[r2SCAN] Al2SiO5 (Pbam): formation enthalpy = -3.01 eV/atom [experiment: Al2SiO5 (sillimanite, Pnma): formation enthalpy = -2587.8 kJ/mol (298 K)]
[r2SCAN+rVV10] CdMn3S4 (P3m1): formation enthalpy = -1.01 eV/atom
[r2SCAN+rVV10] Tl2Sb4S (R-3m): formation enthalpy = -0.16 eV/atom
[r2SCAN+rVV10] BiGaTiS5 (P-1): formation enthalpy = -0.91 eV/atom
[r2SCAN+rVV10] Ti2O3(SO4) (C2/c): formation enthalpy = -2.58 eV/atom
[r2SCAN] LaGaO2 (P21), NM calculation: formation enthalpy = -2.62 eV/atom
[r2SCAN] MgTi2Au (P4/nmm): formation enthalpy = -0.30 eV/atom
[r2SCAN+rVV10] Ti5Ge2 (Pnma), NM calculation: formation enthalpy = -0.54 eV/atom
[r2SCAN] Mg2O (R-3m): formation enthalpy = -1.80 eV/atom
[HSE06] K8SrMgW4ReO20(AsO4) (P1), NM calculation: formation enthalpy = -2.16 eV/atom
[r2SCAN] TiMoPt2 (Pmma): formation enthalpy = -0.67 eV/atom
[r2SCAN+rVV10] InAsSe3 (Pnma): formation enthalpy = -0.38 eV/atom